Task: estimate the DFT (PBEsol) result for ZnSnPAs (space group I212121).
Answer: d_max from As to its first coordination shell 2.601 Å

Q: What does DFT (PBEsol) give for KRbAs2F12 (space group P-1, triclinic) (-1.6% biaxial strain in the (001) plane)?
A: The d_max from As to its first coordination shell is 1.754 Å and the strain perpendicular to the (001) plane is 0.828 %.

Task: estimate the DFT (PBEsol) result for CdBaAs2O7 (space group P-1, triclinic) (+1.5% biaxial strain in the (001) plane).
Answer: d_max from As to its first coordination shell 1.792 Å and strain perpendicular to the (001) plane -1.283 %

Q: What does DFT (PBEsol) give for LiFe2ZnAs2 (space group Pmma) (-1% biaxial strain in the (001) plane)?
A: The d_max from As to its first coordination shell is 2.749 Å and the strain perpendicular to the (001) plane is 0.774 %.